The (101) facet of L10 AgAu (12.0 Å slab) was studied in DFT-PBE, where its workfunction equals 4.77 eV.
The (100) facet of NbTa$_{2}$C$_{3}$ [#12] (6.7 Å slab) was studied in DFT-PBEsol, where its workfunction equals 3.58 eV.
A 2D sheet of HgCdPCl [#160] (2L) was studied in r2SCAN+D3(BJ) (remark: doubtful: the k-mesh, or the interpolation on it, may be too coarse), where its workfunction equals 4.06 eV.
The (010) facet of MoWO$_{5}$ [#38] (9.3 Å slab) was studied in DFT-PBEsol, where its workfunction equals 4.00 eV.
Within DFT-PBEsol, a (111) film of Ir (about 11 Å thick) is found to have a workfunction of 5.65 eV.
Within DFT-PBEsol, the (010) facet of ordered PtGe$_{0.5}$Si$_{0.5}$ [#11] (3.6 Å slab) is found to have a workfunction of 4.86 eV.
The (110) facet of ZnRhIrGe [#216] (8.6 Å slab) was studied in DFT-PBE, where its workfunction equals 4.95 eV.
Within DFT (LDA), a 2D sheet of TiMnS$_{2}$Br$_{2}$ [#25] (1-layer-thick film) (remark: doubtful) is found to have a workfunction of 6.00 eV.
The (010) facet of VTa$_{4}$C$_{5}$ [#71] (6.6 Å slab) was studied in DFT-PBEsol, where its workfunction equals 3.68 eV.
Within DFT (LDA), a (110) film of YCu (about 7 Å thick, with Sc for the outermost Y) is found to have a workfunction of 3.70 eV.
A 2D sheet of SnCuO$_{2}$ [#99] (2L) was studied in DFT (LDA) (remark: doubtful), where its workfunction equals 5.38 eV.
Within DFT (r2SCAN), the (100) facet of Mo$_{2}$CSi [#31] (7.5 Å slab) is found to have a workfunction of 4.43 eV.
A (001) film of Ag (about 8 Å thick) was studied in DFT-PBEsol, where its workfunction equals 4.36 eV.
When the (001) surface of Au (Fm-3m) is measured, the work function is 5.47 eV (fcc, single crystal, (001) face). The (001) facet of face-centered cubic Au (6.2 Å slab) was studied in rSCAN, where its workfunction equals 5.21 eV.
The (11$\bar{2}$0) facet of Al$_{4}$CuPt [#166] (8.2 Å slab) was studied in DFT-PBEsol, where its workfunction equals 4.52 eV.
A 2D sheet of 3R-NbS$_{2}$ (2L) was studied in rev-vdW-DF2, where its workfunction equals 6.34 eV.